Crystal  Space group  Theory  Remark  ΔH_mix from the P3221 end members Se and S [meV per atom]
Se2S  C2  PET-OMat-S+D3(BJ) (machine-learned potential)  doubtful: the cell and its end members may not have kept one structure  25.90